Computed values

STeV (space group P3m1) by r2SCAN+D3(BJ) => ΔH<sub>f</sub> -0.77 eV atom⁻¹
AlAu<sub>2</sub>Mg (space group Fm-3m) by LDA => ΔH<sub>f</sub> -0.56 eV atom⁻¹
BiCs<sub>4</sub>N<sub>4</sub>Sb<sub>3</sub> (space group Cm) by PET-OMAD-S (machine-learned potential) => ΔH<sub>f</sub> -0.29 eV atom⁻¹
MgPt<sub>2</sub>Sn (space group I4/mmm) by vdW-DF3-opt1 => ΔH<sub>f</sub> -0.61 eV atom⁻¹
AuCu5In2 (space group I4/mmm) by MACE-MPA-0 (machine-learned potential) => ΔH<sub>f</sub> 0.00 eV atom⁻¹
C<sub>2</sub>LaTa (space group R-3m) by HSE => ΔH<sub>f</sub> -0.26 eV atom⁻¹
RbKSe (space group F-43m) by GGA-PBEsol => ΔH<sub>f</sub> -1.06 eV atom⁻¹
ZrGeO<sub>4</sub> (zirconium germanate) (space group Cmmm) by LDA (remark: doubtful: it includes the strain energy of another functional's geometry) => ΔH<sub>f</sub> -2.83 eV atom⁻¹
Au<sub>3</sub>Hf<sub>2</sub>Rh (space group P4mm) by LAK (remark: doubtful: it includes the strain energy of another functional's geometry) => ΔH<sub>f</sub> -0.63 eV atom⁻¹
BCuInRh<sub>2</sub> (space group P4/mmm) by OFR2 => ΔH<sub>f</sub> -0.28 eV atom⁻¹
Hg2Mg2Se3Te (space group P-4m2) by PET-OMat-S (machine-learned potential) => ΔH<sub>f</sub> -0.69 eV atom⁻¹
c-boron nitride by LDA => ΔH<sub>f</sub> -1.57 eV atom⁻¹; vs measured: formation enthalpy -266.8 kJ/mol (cubic (c-BN), 298 K, fluorine combustion calorimetry)
In<sub>2</sub>Ni<sub>3</sub>W (space group P4/mmm) by LDA => ΔH<sub>f</sub> -0.04 eV atom⁻¹
Ta2GaSi (space group R3m) by HSE => ΔH<sub>f</sub> -0.03 eV atom⁻¹
CN<sub>2</sub>Ta<sub>2</sub>V (space group Pm) by PET-OMAD-S (machine-learned potential) => ΔH<sub>f</sub> -0.86 eV atom⁻¹
YScNb2O8 (space group I-4) by GGA-PBEsol => ΔH<sub>f</sub> -3.17 eV atom⁻¹